According to PBEsol, GaSb (Pa-3) (-1.6% biaxial strain in the (111) plane) has a computed band gap of 0.0 eV. In experiments on unstrained GaSb (phase not stated), the band gap is 0.68 eV (300 K, thermal band gap).